First-principles data

PET-OMAD-S (machine-learned potential) run on HfTi₂VSi₈ in P1, no. 1, neutral point defect v_Si (next to 2 Hf, 2 Si and 4 Ti), 36-atom supercell, referenced to the pure elements finished: defect formation energy = 1.01 eV